Calculated properties

WCl5 + SiH3 → WCl4 + SiH3Cl reaction with all species adsorbed on the Si-terminated (112) surface of the tetragonal phase of WSi2 / harmonic transition-state theory on RPBE//rev-vdW-DF2 (remark: the saddle is mainly another motion than the bond's breaking; a reactant or product has no intact minimum; further bonds break past the saddle) / log₁₀(k_1/s⁻¹), forward step, per site with θ = 1 for each adsorbed reactant, T = 200 °C: 4.2 / log₁₀(k_1/s⁻¹), forward step, per site with θ = 1 for each adsorbed reactant, T = 300 °C: 5.4 / log₁₀(k_1/s⁻¹), forward step, per site with θ = 1 for each adsorbed reactant, T = 400 °C: 6.2
bond scission of adsorbed SiHCl3 that gives SiCl3* and H* on ruthenium (0001) / harmonic transition-state theory on r2SCAN+rVV10//rev-vdW-DF2 (remark: the same calculation in rev-vdW-DF2 missed its lab check on barriers; it probably has a faster way to split; the saddle is mainly another motion than the bond's breaking) / decadic logarithm of the forward rate coefficient in s⁻¹ at 200 °C: 10.2 / decadic logarithm of the forward rate coefficient in s⁻¹ at 300 °C: 10.6 / decadic logarithm of the forward rate coefficient in s⁻¹ at 400 °C: 10.8 / log10 of the backward rate constant in site⁻¹ s⁻¹ at 300 °C and unit coverages: -8.7 / log10 of the fraction of gas-phase collisions with the surface that lead to reaction at 300 °C: 0.0
the reaction Al(C2H5)Cl2* → Al(C2H5)Cl* + Cl* on Al/Ir-terminated IrAl(110) / harmonic transition-state theory on r2SCAN+rVV10//rev-vdW-DF2 (remark: the same calculation in rev-vdW-DF2 missed its lab check on barriers) / decadic logarithm of the forward rate coefficient in s⁻¹ at 200 °C: 10.3 / decadic logarithm of the forward rate coefficient in s⁻¹ at 300 °C: 10.8 / decadic logarithm of the forward rate coefficient in s⁻¹ at 400 °C: 11.1 / log10 of the backward rate constant in site⁻¹ s⁻¹ at 300 °C and unit coverages: 10.7 / log10 of the fraction of gas-phase collisions with the surface that lead to reaction at 300 °C: 0.0
SiCl2OH(a) → SiClOH(a) + Cl(a) on the Si-terminated (110) face of Mo3Si / harmonic transition-state theory on RPBE//rev-vdW-DF2 / decadic logarithm of the forward rate coefficient in s⁻¹ at 200 °C: 8.7 / decadic logarithm of the forward rate coefficient in s⁻¹ at 300 °C: 9.3 / decadic logarithm of the forward rate coefficient in s⁻¹ at 400 °C: 9.8 / log10 of the backward rate constant in site⁻¹ s⁻¹ at 300 °C and unit coverages: 11.7